DFT results

We ran RPBE//rev-vdW-DF2 on SiH$_2$Cl adsorbed on (111)-oriented, Ni/Si-terminated NiSi after prior adsorption of 8.6 CO per nm² (in-plane cell area 1.16 nm²) (remark: the same calculation in rev-vdW-DF2 missed its lab check on clean surfaces; the layer rearranges into a higher form than its reference, and a lower one may exist) and found that its energy of formation from SiH$_4$(g), HCl(g) and H$_2$(g) is -0.07 eV and its E$_{ads}$ − E$_{ads}$(clean surface), positive if weaker is 1.11 eV.
We ran optB88-vdW//rev-vdW-DF2 on Ir(CH$_2$CHCH) on Si-terminated IrSi(011) (cell axes b < a < c) pre-covered with 2.5 Cl/nm² (in-plane cell area 1.57 nm²) (remark: the same calculation in rev-vdW-DF2 missed its lab check on clean surfaces) and found that its E$_{form}$ (ref. Ir(s), CH$_4$(g), H$_2$(g)) is 3.18 eV and its E$_{ads}$ − E$_{ads}$(clean surface), positive if weaker is -0.14 eV.
We ran RPBE//rev-vdW-DF2 on SiH$_2$Cl adsorbed on the CH$_3$O-precovered Si-terminated NbSi$_2$(10-12) surface (7.8 CH$_3$O/nm²) (in-plane cell area 1.53 nm²) (remark: the same calculation in rev-vdW-DF2 missed its lab check on clean surfaces; the surface itself rearranges) and found that its energy of formation from SiH$_4$(g), HCl(g) and H$_2$(g) is 0.42 eV and its E$_{ads}$ − E$_{ads}$(clean surface), positive if weaker is 1.44 eV.
When a Si vacancy near the SiO$_2$/4H-SiC(1-100) interface (5.5 Å into the 4H-SiC from interface 1, at a site bonded to 4 C, Fermi level at the VBM of 4H-SiC, against Si) is calculated with HSE06 (remark: one site in one model; the defect moves or rebonds away from this site; not checked against measurements), the defect formation energy in charge state +2 is 3.91 eV, the defect formation energy in charge state +1 is 5.17 eV and the defect formation energy in charge state 0 is 7.24 eV.
We ran HSE06 on interstitial H near the interface of pseudomorphic In0.5Ga0.5As on InP(001) (3.4 Å into the InP from interface 1, bonded to 1 P at charge +1, bonded to 1 In at charge -1, Fermi level at the VBM of In0.5Ga0.5As, against H2 molecules) (remark: one site in one model; its depth differs with its charge; not checked against measurements) and found that its defect formation energy in charge state +1 is 0.58 eV and its defect formation energy in charge state -1 is 2.25 eV.
When CH$_2$CH$_2$OH/Rh(111) with 1.9 EtCp nm⁻² preadsorbed (in-plane cell area 1.57 nm²) is calculated with r2SCAN+rVV10//rev-vdW-DF2 (remark: the same calculation in rev-vdW-DF2 missed its lab check on clean surfaces; the slab's lower magnetic state isn't used), the energy of formation from CH$_4$(g), H$_2$O(g) and H$_2$(g) is 1.65 eV.
When H(ads) on Ru(10-15) precovered by 1,3-cyclohexadiene at 1.2 molecules per nm² (1.69 nm² cell, chd: 1,3-cyclohexadiene) is calculated with optB88-vdW//rev-vdW-DF2 (remark: the same calculation in rev-vdW-DF2 missed its lab check on clean surfaces), the formation energy with H$_2$(g) as the reference state is -0.57 eV.
When SiH$_2$CH$_3$ adsorbed on the CO-precovered Si-terminated CoSi$_2$(111) surface (3.6 CO/nm²) (in-plane cell area 1.12 nm²) is calculated with r2SCAN+rVV10//rev-vdW-DF2 (remark: the same calculation in rev-vdW-DF2 missed its lab check on clean surfaces), the energy of formation from CH$_4$(g), SiH$_4$(g) and H$_2$(g) is -0.67 eV and the E$_{ads}$ − E$_{ads}$(clean surface), positive if weaker is 0.08 eV.
We ran HSE06 on a Si vacancy defect near the (111) Si/SiO$_2$ interface (in Si, 1.5 Å from interface 2, site coordinated by 4 Si, E$_F$ at the Si VBM, chemical potential referenced to Si) (remark: one site in one model; a nearby site is lower; a lower state of another sort isn't counted; not checked against measurements) and found that its defect formation energy in charge state -2 is 6.17 eV.
When atomic O adsorbed on Al/Cu-terminated η2-CuAl(001) (axes b < c < a) is calculated with rev-vdW-DF2 (remark: this method missed its lab check), the formation energy ΔE$_f$ with respect to gaseous H$_2$O and H$_2$ is -1.29 eV.
When ring-closed C(CH$_2$CH$_3$)CH$_2$CH$_2$CHCH adsorbed on the aluminum-terminated (100) face of NiAl is calculated with r2SCAN+rVV10//rev-vdW-DF2 (remark: the same calculation in rev-vdW-DF2 missed its lab check), the formation energy ΔE$_f$ with respect to gaseous CH$_4$ and H$_2$ is 5.04 eV.
When V_O in amorphous In-Si-Zn-O (In:Si:Zn = 3:1:2 at. ratio) (mean over sites, Fermi level at the conduction band minimum, against ½O$_2$) is calculated with HSE06 (remark: a learned potential made the glass; not checked against measurements), the formation energy in charge state +2 is 2.96 eV.
We ran DD-PBE0 on interstitial oxygen in amorphous indium gallium oxide (In:Ga = 1:1) (at a site where it rests at charge 0 as a peroxide ion, with O bonded to Ga at 1.89 Å, In at 2.21 Å, and O bonded to In at 2.15 Å, Ga at 2.27 Å, In at 2.37 Å, Fermi level at the conduction band minimum, against ½O2) (remark: a learned potential made the glass; not checked against measurements, and a related check on crystals missed; a single hole may be bound too weakly; one site in one model) and found that its formation energy in charge state -1 is -0.15 eV.
We ran r2SCAN on Ge on Si's site near the interface of SiO2 on Si0.5Ge0.5(001) strained to Si (5.8 Å into the amorphous SiO2 from interface 1, at a site bonded to 4 O, Fermi level at the VBM of Si0.5Ge0.5, against Ge and Si) (remark: one site in one model; not checked against measurements) and found that its defect formation energy in charge state 0 is 3.76 eV.
We ran r2SCAN on the Cl-for-O substitution in amorphous Ga-Zn oxide with 1 Ga to every 5 Zn (averaged over sites, E$_F$ = CBM, ½Cl$_2$ and ½O$_2$ references) (remark: a learned potential made the glass; not checked against measurements) and found that its formation energy in charge state +1 is 1.29 eV.
We ran r2SCAN on an O vacancy near the interface of Hf$_{0.5}$Zr$_{0.5}$O$_2$/SiO$_2$ on Si(001) (3.6 Å into the amorphous Hf0.5Zr0.5O2 from interface 2, the first interface of SiO2 with Hf0.5Zr0.5O2, at a site bonded to 1 Hf + 3 Zr, Fermi level at the VBM of Si, against O2 molecules) (remark: one site in one model; not checked against measurements) and found that its defect formation energy in charge state 0 is 5.37 eV.
When oxygen vacancy near the interface of (110)-oriented GaAs with HfO$_2$ (4.2 Å into the amorphous HfO2 from interface 1, the upper (110) face of GaAs against HfO2, at a site bonded to 4 Hf, Fermi level at the VBM of GaAs, against O2 molecules) is calculated with HSE06 (remark: one site in one model; not converged with the cell's size; not checked against measurements), the defect formation energy in charge state +1 is 6.09 eV.
We ran r2SCAN on a Ga vacancy near the interface of SiO2 on GaN(1-100) (4.3 Å into the GaN from interface 2, at a site bonded to 4 N, Fermi level at the VBM of GaN, against α-Ga) (remark: one site in one model; not checked against measurements) and found that its defect formation energy in charge state 0 is 7.36 eV, its defect formation energy in charge state -1 is 8.26 eV, its defect formation energy in charge state -2 is 9.64 eV and its defect formation energy in charge state -3 is 11.55 eV.
When OH adsorbed on Ru/Si-terminated CsCl-type RuSi(110) precovered with 13.4 O per nm² (0.97 nm² cell) is calculated with rev-vdW-DF2 (remark: this method missed its lab check on clean surfaces; the surface itself rearranges; the layer rearranges into a lower form than its reference; may include a further rebuilding of the surface), the formation energy ΔE$_f$ with respect to gaseous H$_2$O and H$_2$ is -0.78 eV and the E$_{ads}$ − E$_{ads}$(clean surface), positive if weaker is -0.37 eV.
When interstitial Si atom in the vicinity of the SiO$_2$/Si$_3$N$_4$ interface (1.8 Å into the amorphous SiO2 from interface 1, bonded to 1 N + 2 O + 1 Si at charge +2, bonded to 2 O + 2 Si at charge 0, Fermi level at the VBM of amorphous Si3N4, against Si) is calculated with HISS (remark: one site in one model; includes a wider rearrangement of the stack; the defect moves or rebonds away from this site; not converged with the cell's size; not checked against measurements), the defect formation energy in charge state +2 is -2.22 eV.
When Ir(C$_2$H$_4$)(acac) adsorbed on the Ir(100) surface (acac: acetylacetonate) is calculated with optB88-vdW//rev-vdW-DF2 (remark: the same calculation in rev-vdW-DF2 missed its lab check), the formation energy ΔE$_f$ with respect to solid iridium and gaseous CH$_4$, H$_2$O and H$_2$ is 4.88 eV.
We ran RPBE//rev-vdW-DF2 on Ru(cyclo[CCHCHCHCHCH])(chd) adsorbed on Al/Ru-terminated RuAl(110) (chd: 1,3-cyclohexadiene) (remark: the same calculation in rev-vdW-DF2 missed its lab check; an adsorbate's ring lies on the surface, and has nearly left its metal) and found that its E$_{form}$ (ref. Ru(s), CH$_4$(g), H$_2$(g)) is 14.71 eV.
When atomic hydrogen on the Si-terminated (011) surface of PtSi (lattice axes b < a < c), precovered with 2.5 H atoms per nm² (in-plane cell area 1.58 nm²) is calculated with r2SCAN+rVV10//rev-vdW-DF2 (remark: the same calculation in rev-vdW-DF2 missed its lab check on clean surfaces), the formation energy with H$_2$(g) as the reference state is -0.81 eV and the E$_{ads}$ − E$_{ads}$(clean surface), positive if weaker is 0.01 eV.
When an O vacancy in amorphous In-W-Zn oxide (In:W:Zn = 3:1:2) (mean over sites, Fermi level at the conduction band minimum, against ½O2) is calculated with HISS (remark: a learned potential made the glass; not checked against measurements; single trapped electrons weren't searched, and may be lower in hybrids; some of its traps are shallow in r2SCAN, and may ionise in a larger cell; at some sites another trap is over 1 eV lower), the formation energy in charge state 0 is 3.73 eV.
We ran r2SCAN+rVV10//rev-vdW-DF2 on CHCHCH adsorbed on Ni-terminated δ-Ni2Si(100) (axes b < a < c) precovered with 15.3 Si per nm² (1.05 nm² cell) (remark: the same calculation in rev-vdW-DF2 missed its lab check on clean surfaces) and found that its formation energy ΔE$_f$ with respect to gaseous CH$_4$ and H$_2$ is 3.32 eV and its E$_{ads}$ − E$_{ads}$(clean surface), positive if weaker is -0.05 eV.
We ran r2SCAN on a Ga vacancy near the SiO$_2$ interface on both polar faces of Al$_{0.25}$Ga$_{0.75}$N (5.8 Å into the Al0.25Ga0.75N from interface 1, the metal face, (0001), of Al0.25Ga0.75N against SiO2, at a site bonded to 4 N, Fermi level at the VBM of Al0.25Ga0.75N, against α-Ga) (remark: one site in one model; the defect moves or rebonds away from this site; not converged with the cell's size; an unsure charge correction; not checked against measurements) and found that its defect formation energy in charge state +4 is 6.56 eV.
When one H substituting for O in amorphous In-Sn-Zn oxide (In:Sn:Zn = 4:1:1) (averaged over sites, E$_F$ = CBM, ½O$_2$ and ½H$_2$ references) is calculated with DD-PBE0 (remark: a learned potential made the glass; not checked against measurements), the formation energy in charge state +1 is 2.78 eV.
When one N atom replacing one O atom in a-InGaZnO$_4$ cooled at a rate of 270 K ps⁻¹ (O site originally coordinated by two Ga (1.87, 1.92 Å), In (2.18 Å) and Zn (2.22 Å), E$_F$ at the CBM, referenced to ½N$_2$ and ½O$_2$) is calculated with HISS (remark: a learned potential made the glass; not checked against measurements, and a related check on crystals missed; one site in one model; may include the glass's own relaxation; includes a lasting rearrangement of the glass), the formation energy in charge state -1 is 3.03 eV.
We ran r2SCAN+rVV10//rev-vdW-DF2 on CH2CHCH adsorbed on Si-terminated NiSi2(111) precovered with 7.8 O per nm² (1.15 nm² cell) (remark: the same calculation in rev-vdW-DF2 missed its lab check on clean surfaces; the surface itself rearranges; the layer rearranges into a lower form than its reference; the layer has a lower arrangement that the search missed; the search may have missed a lower arrangement of the layer; may include a further rebuilding of the surface) and found that its formation energy ΔE$_f$ with respect to gaseous CH$_4$ and H$_2$ is 3.90 eV and its E$_{ads}$ − E$_{ads}$(clean surface), positive if weaker is 0.97 eV.
We ran r2SCAN+rVV10 on a W vacancy near the interface of amorphous HfO$_2$ on monolayer WS$_2$ (3.1 Å into the monolayer WS2 from interface 2, at a site bonded to 6 S, Fermi level at the VBM of monolayer WS2, against bcc W) (remark: one site in one model; the carrier is trapped on other atoms nearby; not converged with the cell's size; not checked against measurements) and found that its defect formation energy in charge state +1 is 6.68 eV.
We ran r2SCAN+rVV10//rev-vdW-DF2 on CH$_2$N on Si-precovered (17.7 nm⁻²), Si-terminated Mo$_3$Si(110) (in-plane cell area 1.35 nm²) (remark: the same calculation in rev-vdW-DF2 missed its lab check on clean surfaces; the surface itself rearranges; the layer rearranges into a higher form than its reference, and a lower one may exist; the search may have missed a lower arrangement of the layer) and found that its energy of formation from CH$_4$(g), NH$_3$(g) and H$_2$(g) is 1.07 eV and its E$_{ads}$ − E$_{ads}$(clean surface), positive if weaker is -0.19 eV.
When CH$_2$/CH$_3$-covered tetragonal MoSi$_2$(112) (Si-terminated, 6.5 CH$_3$/nm²) (in-plane cell area 1.24 nm²) is calculated with RPBE//rev-vdW-DF2 (remark: the same calculation in rev-vdW-DF2 missed its lab check on clean surfaces; the surface itself rearranges; the layer has a lower arrangement that the search missed; may include a further rebuilding of the surface), the formation energy ΔE$_f$ with respect to gaseous CH$_4$ and H$_2$ is 1.56 eV and the E$_{ads}$ − E$_{ads}$(clean surface), positive if weaker is 0.59 eV.